Computed values

According to rev-vdW-DF2, the reaction Rh(cod)(Cp)* → Rh(Cp)* + cod* on Rh(111) precovered with 1.3 (Cp) per nm² (1.57 nm² cell, cod: 1,5-cyclooctadiene) (remark: this method missed its lab check on clean surfaces' barriers; DFT didn't follow the whole path) has a forward activation barrier from the adsorbed reactant of 1.66 eV and a TS energy vs. gas-phase reactant of 0.48 eV.
According to rev-vdW-DF2, the reaction SiCH3* → CH3* + Si* on Mo/Si-terminated tetragonal MoSi2(110) (remark: this method missed its lab check) has a forward activation barrier from the adsorbed reactant of 1.05 eV.
According to optB88-vdW//rev-vdW-DF2, the surface reaction SiH<sub>3</sub>SiH<sub>2</sub>(a) → SiH<sub>3</sub>(a) + SiH<sub>2</sub>(a) on Si-terminated Mo<sub>3</sub>Si(110) with Cl preadsorbed at 4.4 atoms nm⁻² (1.35 nm² cell) (remark: the same calculation in rev-vdW-DF2 missed its lab check on clean surfaces' barriers; the layer rearranges into a higher form than its reference, and a lower one may exist; an adsorbate has partly split; an adsorbed state may be short-lived) has a forward activation barrier from the adsorbed reactant of 0.31 eV.
At the rev-vdW-DF2 level, breakdown of (CH<sub>3</sub>)<sub>3</sub>CNH<sub>2</sub> already adsorbed on Hf/N-terminated HfN(100) into CH<sub>3</sub>C(CH<sub>3</sub>)CH<sub>3</sub>* and NH<sub>2</sub>* (remark: this method missed its lab check) shows a forward activation barrier from the adsorbed reactant of 1.32 eV and a TS energy vs. gas-phase reactant of 0.05 eV.
According to RPBE//rev-vdW-DF2, CH₃CH₂C(O)CHCCCH* → CH₂CH₂C(O)CHCCCH* + H* on Ir(100) has a forward activation barrier from the adsorbed reactant of 0.66 eV.
According to rev-vdW-DF2, the reaction WO2Cl2* → WOCl2* + O* on Si-terminated tetragonal WSi2(112) precovered with 8.0 Cl per nm² (1.24 nm² cell) (remark: this method missed its lab check on clean surfaces' barriers; the surface itself rearranges; the layer rearranges into a higher form than its reference, and a lower one may exist; an adsorbed state may be short-lived; the layer has a lower arrangement that the search missed; may include a further rebuilding of the surface) has a forward activation barrier from the adsorbed reactant of 0.86 eV.
According to optB88-vdW//rev-vdW-DF2, the reaction Ni(tmeda)(C2H4)Cl* → Ni(tmeda)Cl* + C2H4* on Ni(111) (tmeda: tetramethylethylenediamine) (remark: the same calculation in rev-vdW-DF2 missed its lab check; the path may rise further; only an estimate, as no saddle converged; further bonds break past the saddle) has a forward activation barrier from the adsorbed reactant of 0.30 eV.
At the RPBE//rev-vdW-DF2 level, the bond scission CH<sub>3</sub>OH(a) → CH<sub>3</sub>O(a) + H(a) on Ru(10-15) with an ethylbenzene adlayer of 1.8 molecules/nm² (1.69 nm² cell, PhEt: ethylbenzene) (remark: the reactant is unbound in this method, so this means little) shows a forward activation barrier from the adsorbed reactant of 0.25 eV.
At the RPBE//rev-vdW-DF2 level, CH<sub>2</sub>C(C)CH* → CH<sub>2</sub>CC* + CH* on aluminum-terminated D0₂₃-phase ZrAl<sub>3</sub>(110) shows a forward activation barrier from the adsorbed reactant of 1.55 eV.
At the r2SCAN+rVV10//rev-vdW-DF2 level, CH<sub>3</sub>CH(CH<sub>3</sub>)N* → CH<sub>3</sub>C(CH<sub>3</sub>)N* + H*, Al/Cu-terminated θ-CuAl<sub>2</sub>(101) (remark: the same calculation in rev-vdW-DF2 missed its lab check) shows a forward activation barrier from the adsorbed reactant of 1.41 eV.
According to optB88-vdW//rev-vdW-DF2, the cyclo[C(CHCH<sub>2</sub>)CHCHCHCH]* → cyclo[C(CHCH)CHCHCHCH]* + H* step on NiSi(010) (mixed Ni/Si termination, axes b < a < c) (remark: the same calculation in rev-vdW-DF2 missed its lab check) has a forward activation barrier from the adsorbed reactant of 1.76 eV.
According to rev-vdW-DF2, the reaction Ru(acac)2(CO)2* → Ru(CH3C(O)CC(CH3)O)(acac)(CO)2* + H* on Al-terminated RuAl(100) precovered with 22.3 Ru per nm² (1.61 nm² cell, acac: acetylacetonate) (remark: this method missed its lab check on clean surfaces' barriers; the program warned about an electronic state; the search may have missed a lower arrangement of the layer) has a forward activation barrier from the adsorbed reactant of 0.83 eV and a TS energy vs. gas-phase reactant of -4.35 eV.
According to rev-vdW-DF2, CH<sub>3</sub>N(CH)CH<sub>2</sub>CH<sub>2</sub>N(CH<sub>3</sub>)CH<sub>3</sub>* → CH<sub>3</sub>N(CH<sub>3</sub>)CH<sub>2</sub>CH<sub>2</sub>NCH<sub>3</sub>* + CH* on Al-terminated Ni<sub>2</sub>Al<sub>3</sub>(10-11) (remark: this method missed its lab check) has a forward activation barrier from the adsorbed reactant of 0.79 eV.
At the optB88-vdW//rev-vdW-DF2 level, the transfer of one chlorine atom from AlCl₃* to the surface, leaving AlCl₂*, on IrAl(110) (Al/Ir-terminated, 2.9 preadsorbed PF₃/nm²) (surface cell area 1.02 nm²) (remark: the same calculation in rev-vdW-DF2 missed its lab check on clean surfaces' barriers) shows a forward activation barrier from the adsorbed reactant of 0.38 eV and a TS energy vs. gas-phase reactant of -1.78 eV.
At the r2SCAN+rVV10//rev-vdW-DF2 level, the dissociation of adsorbed SiH<sub>3</sub>Cl into adsorbed SiH<sub>2</sub>Cl and H on the Co-covered, Si-terminated CoSi<sub>2</sub>(111) surface (5.4 Co nm⁻²) (1.12 nm² cell) (remark: the same calculation in rev-vdW-DF2 missed its lab check on clean surfaces' barriers; may include the slab's own magnetism; an adsorbed state may be short-lived; it may split as it lands; DFT didn't follow the whole path) shows a forward activation barrier from the adsorbed reactant of 0.01 eV.
At the RPBE//rev-vdW-DF2 level, the reaction TiCpCl3* → TiCl3* + (Cp)* on Al-terminated γ-TiAl(110) precovered with 7.3 CH3 per nm² (1.37 nm² cell) (remark: the surface itself rearranges; may include the slab's own magnetism; the layer rearranges into a lower form than its reference; the saddle has no imaginary mode on a rigid slab; the program warned about an electronic state; counts from the reactant's rearranged layer; a lower path may have been missed; DFT didn't follow the whole path; the reactant is unbound in this method, so this means little) shows a forward activation barrier from the adsorbed reactant of 1.86 eV.
According to r2SCAN+rVV10//rev-vdW-DF2, Mo(NH<sub>3</sub>)(CO)<sub>4</sub>* decomposition to Mo(NH<sub>2</sub>)(CO)<sub>4</sub>* + H* over Mo/N-terminated β-Mo<sub>2</sub>N(001) (remark: the same calculation in rev-vdW-DF2 missed its lab check) has a forward activation barrier from the adsorbed reactant of 1.21 eV.
According to rev-vdW-DF2, the reaction Mo(CH2CHCH2)Cp(CO)2* → Mo(cyclo[CCHCHCHCH])(CH2CHCH2)(CO)2* + H* on Mo(321) precovered with 1.8 CH2CHCH2 per nm² (1.67 nm² cell) (remark: this method missed its lab check on clean surfaces' barriers; the layer rearranges into a higher form than its reference, and a lower one may exist; an adsorbate's ring lies on the surface, and has nearly left its metal; the search may have missed a lower arrangement of the layer) has a forward activation barrier from the adsorbed reactant of 0.95 eV.
At the rev-vdW-DF2 level, Ta(CH<sub>3</sub>O)<sub>4</sub>N* dissociation into Ta(CH<sub>3</sub>O)<sub>4</sub>* and N* on the N-terminated ε-TaN(10-11) surface (remark: this method missed its lab check; the saddle has no imaginary mode on a rigid slab; the barrier may be too low, as DFT didn't follow the whole path) shows a forward activation barrier from the adsorbed reactant of 0.69 eV.
At the optB88-vdW//rev-vdW-DF2 level, the reaction SiCl4* → SiCl3* + Cl* on Ru/Si-terminated CsCl-type RuSi(110) precovered with 12.3 F per nm² (0.97 nm² cell) (remark: the same calculation in rev-vdW-DF2 missed its lab check on clean surfaces' barriers; the surface itself rearranges; the layer rearranges into a lower form than its reference; an adsorbed state may be short-lived; the layer has a lower arrangement that the search missed; counts from the reactant's rearranged layer; the top may be too high, as its layer is in a higher form than the reactant's; may include a further rebuilding of the surface; only an estimate, as no saddle converged; DFT didn't follow the whole path) shows a forward activation barrier from the adsorbed reactant of 3.62 eV.
At the rev-vdW-DF2 level, C<sub>2</sub>H<sub>6</sub>(ads) → C<sub>2</sub>H<sub>5</sub>(ads) + H(ads) on C54-TiSi<sub>2</sub>(131) (Si/Ti termination, a < b < c) (remark: this method missed its lab check; the barrier may be too low, as DFT didn't follow the whole path) shows a forward activation barrier from the adsorbed reactant of 0.87 eV and a TS energy vs. gas-phase reactant of 0.28 eV.
According to RPBE//rev-vdW-DF2, the reaction SiH3CH3* → CH3* + SiH3* on Ni-terminated δ-Ni2Si(100) (axes b < a < c) precovered with 7.6 CH3 per nm² (1.05 nm² cell) (remark: the layer rearranges into a higher form than its reference, and a lower one may exist; the search may have missed a lower arrangement of the layer; only an estimate, as no saddle converged; the reactant is unbound in this method, so this means little) has a forward activation barrier from the adsorbed reactant of 3.51 eV.
At the r2SCAN+rVV10//rev-vdW-DF2 level, HF* dissociation to F* + H* on F-precovered (15.0 nm⁻²) Al-terminated Al<sub>3</sub>Ti(110) (1.4 nm² cell) (remark: the same calculation in rev-vdW-DF2 missed its lab check on clean surfaces' barriers; the surface itself rearranges; the layer rearranges into a lower form than its reference; the layer has a lower arrangement that the search missed; the barrier may be too high, as the path starts above the reactants' lowest state; counts from the reactant's rearranged layer; the top may be too high, as its layer is in a higher form than the reactant's; may include a further rebuilding of the surface; a lower path, on which other bonds change too, may exist; the saddle is mainly another motion than the bond's breaking) shows a forward activation barrier from the adsorbed reactant of 1.73 eV.
At the optB88-vdW//rev-vdW-DF2 level, Al(CH<sub>3</sub>)Cl* → AlCl* + CH<sub>3</sub>* on Al-terminated NiAl(100) (remark: the same calculation in rev-vdW-DF2 missed its lab check) shows a forward activation barrier from the adsorbed reactant of 0.47 eV.